compound & system & method & remark & result \\
\hline
titanium interstitial in amorphous Ru$_{72}$B$_{28}$ & atom relaxed after insertion at the largest voids, unweighted mean over sites & PBEsol on r2SCAN geometries & not checked against measurements; a learned potential made the glass; other atoms move most in some hops & E$_{sol}$ at the TS of the minimum-barrier hop (vs. bulk Ti) 0.82 eV \\
tungsten interstitial in amorphous W$_{2}$C & atom relaxed after insertion at the largest voids, unweighted mean over sites & RPBE on r2SCAN geometries & the same calculation in r2SCAN missed its lab check; a learned potential made the glass; the glass settled further at some sites; an estimate, as the glass settled further at some sites; a lower path may be missing; some hops don't start from their lowest state; single hops understate the barrier to diffusion & E$_{sol}$ at the TS of the minimum-barrier hop (vs. bulk W) 2.99 eV \\